At the r2SCAN level, HfZr3O8 in P1, triclinic shows a mean phonon frequency (Hf) of 160 cm-1, a mean phonon frequency (Zr) of 228 cm-1 and a mean phonon frequency (O) of 452 cm-1.
According to r²SCAN+rVV10, dashkovaite (magnesium formate dihydrate) has a mean phonon frequency (Mg) of 324 cm-1, a mean phonon frequency (H) of 1679 cm-1, a mean phonon frequency (C) of 919 cm-1 and a mean phonon frequency (O) of 459 cm-1.
At the r²SCAN+rVV10 level, AgCuHgGeSe4 in I-4, tetragonal shows a mean phonon frequency (Ag) of 78 cm-1, a mean phonon frequency (Cu) of 124 cm-1, a mean phonon frequency (Hg) of 54 cm-1, a mean phonon frequency (Ge) of 189 cm-1 and a mean phonon frequency (Se) of 151 cm-1.
According to r²SCAN+rVV10, CdZnTe2 in Cm, monoclinic has a mean phonon frequency (Cd) of 99 cm-1, a mean phonon frequency (Zn) of 132 cm-1 and a mean phonon frequency (Te) of 111 cm-1.
According to r²SCAN+rVV10, telluronevskite (Bi3TeSe2) in P-3m1 has a mean phonon frequency of 90 cm-1, a Debye temperature of the mean phonon frequency of 173 K, a widest phonon gap of 0 cm-1, a zero point energy of 16.7 meV/atom and an isochoric specific heat at 298 K of 0.161 J/(g K).
At the r²SCAN+rVV10 level, MgAs2Se4 in R-3m, rhombohedral shows a mean phonon frequency (Mg) of 216 cm-1, a mean phonon frequency (As) of 120 cm-1 and a mean phonon frequency (Se) of 127 cm-1.
According to r²SCAN+U, GaCrGeO6 in P42nm has a mean phonon frequency of 413 cm-1, a Debye temperature of the mean phonon frequency of 792 K, a widest phonon gap of 0 cm-1, a zero point energy of 76.7 meV/atom and an isochoric specific heat at 298 K of 0.552 J/(g K).
At the r2SCAN level, LuSn2 in Cmcm, orthorhombic shows a mean phonon frequency (Lu) of 91 cm-1 and a mean phonon frequency (Sn) of 105 cm-1.
At the r2SCAN level, Ag2C2O5 in P1, triclinic shows a mean phonon frequency (Ag) of 76 cm-1, a mean phonon frequency (C) of 954 cm-1 and a mean phonon frequency (O) of 503 cm-1.
According to r²SCAN+rVV10, KHg(CN)2Cl·H2O in Pnma, orthorhombic has a mean phonon frequency (Cl) of 122 cm-1.
According to r2SCAN, La2CuTiS5 in Cmc21 has a mean phonon frequency (La) of 110 cm-1, a mean phonon frequency (Cu) of 132 cm-1, a mean phonon frequency (Ti) of 195 cm-1 and a mean phonon frequency (S) of 240 cm-1.
At the r2SCAN level, Fe2VGa in Fm-3m shows a mean phonon frequency (Fe) of 220 cm-1, a mean phonon frequency (V) of 227 cm-1 and a mean phonon frequency (Ga) of 194 cm-1.